Computed values

Crystal & Symmetry & System & Theory & Result & experiment \\
\hline
titanium disulphide & No. 194 & -1% strain applied along the [0001] axis & PBEsol & calculated E_gap 0.00 eV & unstrained TiS2 (1T, P-3m1): band gap = 0.17 eV \\
MgZnO2 & Pmc21 & +2% uniaxial strain along [100] & PBEsol & mean atomic volume 11.9 Å3/atom & - \\